compound  system  functional  remark  decimal log of the ratio of uptake rates on oxidized Cu and on SiO2 at 150 °C  decimal log of the ratio of uptake rates on oxidized Cu and on SiO2 at 250 °C  decimal log of the ratio of uptake rates on oxidized Cu and on SiO2 at 350 °C
natively oxidized Cu (modeled by Cu2O(100), 5.6 μ-OH/nm²) vs amorphous SiO2 (4.1 OH/nm²)  initial uptake of HfCl4 after the inhibitor butanethiol (100 Pa; a layer with a one-molecule gap in each cell wherever it stays), P_prec = 10 Pa  transition-state theory on r2SCAN+rVV10 (no better than guessing on published processes)  this method missed its lab check on sticking probabilities; first steps on ideal surfaces, not a film's selectivity; one patch of a glass that a learned potential made; the slab has a lower form; this approach missed its lab check on selectivity  -9.7  -8.7  -7.9